DFT results

Crystal; Space group; Case; Theory; R(300 nm) [%]; −ε1/ε2 at 300 nm; L* value; CIELAB a*; b* value; C*
LiSnSb; F-43m; wavelength: 300, thickness: 10; GGA-PBE; 59; 1.69; 96; 0.00; 2; 2